r2SCAN gives Sn$_{2}$La$_{3}$O (#62) a theoretical density of 6.01 g/cm3, a formation energy ΔE$_{cp}$ relative to the most competing phases of 74 meV per atom, an E$_{coh}$ per atom of 5.15 eV per atom and a Fermi-level density of states of 0.37 per eV per atom.